Simulation summary

With RPBE-D3//r2SCAN+rVV10, we obtain for SiH<sub>3</sub>(NiPr<sub>2</sub>) on bare La<sub>2</sub>O<sub>3</sub>(0001) in its hexagonal polymorph (undissociated, 0.83 molecules/nm²) (remark: not checked against measurements) an E<sub>ads</sub> (negative for stable adsorption) of -0.73 eV.
Calculations on the Au<sub>Si</sub>–Mn<sub>i</sub> center in Si-I (charge 0, spin 2, about Cs symmetry, nucleus: Si with 4 Si at 2.32 to 2.36 Å, 4.83 Å from the atom with the most spin) with HSE06 (remark: sensitive to the k-mesh; the isotropic part lacks core polarization) yield a Si-29 contact hyperfine constant of -10.4 MHz and an anisotropic ²⁹Si hyperfine constant b (A∥ = a + 2b) of -1.28 MHz.
Calculations on Al(CH3)F2 adsorbed on Pt(111) with rev-vdW-DF2 (remark: this method missed its lab check on binding energies; a bond is so stretched that an adsorbate may be little more than its pieces) yield a ΔG of adsorption at 200 °C and a pressure of 10 Pa, harmonic adsorbate model of -0.45 eV, a ΔG of adsorption at 300 °C and a pressure of 10 Pa, harmonic adsorbate model of -0.19 eV and a ΔG of adsorption at 400 °C and a pressure of 10 Pa, harmonic adsorbate model of 0.06 eV.
Calculations on zinc blende Al0.67Sc0.33N with Zn on 4.17% of the cation sites and O on 4.17% of the anion sites (stress-free, one quasi-random Al30Sc16Zn2N46O2 cell) with PBEsol (remark: not checked against measurements) yield an E − E<sub>wz</sub> of 100.2 meV per formula unit.
With HSE06, we obtain for vanadium (V, which isn't a vacancy) on Zr's site in monoclinic ZrO2 [P21/c] (net spin 1 μB at charge 0 and 2 μB at charge -1) a configuration-coordinate difference ΔQ between the q = 0 and q = -1 equilibrium geometries of 3.01 amu^½ Å and a maximum ionic displacement between the 0 and -1 charge states of 0.23 Å.
With RPBE//rev-vdW-DF2, we obtain for SiH2I adsorbed on Si-terminated CoSi2(111) precovered with 9.0 Cl per nm² (1.12 nm² cell) (remark: the same calculation in rev-vdW-DF2 missed its lab check on clean surfaces; the surface itself rearranges; the layer rearranges into a higher form than its reference, and a lower one may exist; may include a further rebuilding of the surface) a ΔE<sub>f</sub> (vs. SiH<sub>4</sub>(g), HI(g), H<sub>2</sub>(g)) of 1.57 eV and a change in adsorbate binding energy from the clean surface (positive = weakened, negative = strengthened) of 2.66 eV.
With TASK on r2SCAN geometries, we obtain for W_Zn-doped MgZnO<sub>2</sub> (Pmc21) at 6.25% site fraction, 1.3×10²¹ W/cm³ (ordered alloy, periodic array of neutral dopants, at the undoped r2SCAN lattice, site symmetry 1, no spin-orbit coupling) (remark: not checked against measurements; another form is close in energy, and other methods may prefer it; the conduction band edge is ill-defined) a doping-induced shift of the lowest sublevel of the split conduction band edge (majority spin) of -2.016 eV, a spectral weight of the lowest level arising from conduction-band-edge splitting in the majority-spin channel of 14 %, a dopant-induced energy shift of the second-lowest level arising from conduction-band-edge splitting in the majority-spin channel of -1.881 eV, a majority-spin spectral weight of the second-lowest level of the split bottom of the conduction band of 8 %, a doping-induced shift of the third-lowest level into which the conduction band edge splits, majority spin of 0.453 eV and a spectral weight of the third-lowest level into which the conduction band edge splits, majority spin of 67 %.
Calculations on a freestanding 0.84-nm-thick (100)-oriented thin film of PdSi [Pnma, orthorhombic] (12-atomic-layer slab, both surfaces Si-terminated, unrelaxed spacing of 0.97 Å to the subsurface Pd layer, T = 300 K, transport along [010]) with RPBE on rescaled r2SCAN geometries (remark: not checked against measurements) yield a ballistic conductance per unit width of 4.85 G₀/nm, a ballistic electrical conductance divided by cross-section area of 0.443 ×10¹⁵ S/m², a ballistic conductance per area normalized to the bulk value of 0.912 and an electrical conductivity normalized to the bulk value for the same constant relaxation time of 0.711.
Calculations on bond scission in HCOOH* to give HCO* and OH* on Rh(111) with a pre-existing CH<sub>2</sub>CHCH<sub>2</sub> adlayer of density 3.0 nm⁻² (A = 1.01 nm²) with optB88-vdW//rev-vdW-DF2 (remark: the same calculation in rev-vdW-DF2 missed its lab check on clean surfaces' barriers) yield a reaction barrier measured from the adsorbed reactant of 0.32 eV.
With r2SCAN, we obtain for the point defect Na<sub>i</sub> in rhombohedral BaO<sub>3</sub>Ti a distance between Na and its nearest neighbor O in the +1 charge state of 2.06 Å.
Calculations on the point defect Tc<sub>Si</sub> in 4H-CSi (4H polytype, charge +1, spin 1, on the quasi-cubic site of Si, about C3v symmetry, nucleus: Tc with 4 C at 1.97 to 1.99 Å, part of the defect and with the most spin) with DD-PBE0 on HSE06 geometries (remark: transition-metal guests' couplings missed their lab check; the orbital term is left out, and may be large) yield an A<sub>iso</sub>(⁹⁹Tc) of -210 MHz and a technetium-99 anisotropic hyperfine coupling b (A∥ = a + 2b) of 9.29 MHz.
With r2SCAN ΔSCF on r2SCAN+rVV10 geometries, we obtain for a surface Ti atom (bonded to 5 N, and to F and W of the adsorbate; 0.1 Å above the adsorbate-free surface's top heavy atom; one of 2 alike) beside the adsorbed product of the step WF5* → WF4* + F* (earlier: WF6 dissociates at its bond to F) on bare TiN(100) (coverage 0.86 per nm²) (remark: its lab check passed, but had no case like this; the product may have lower forms) a ΔBE(Ti 2p3/2) vs. the substrate peak of 0.04 eV, a Ti 2p3/2 initial-state shift vs. the substrate line of -0.08 eV and a Ti 2p3/2 final-state shift vs. the substrate line of 0.12 eV.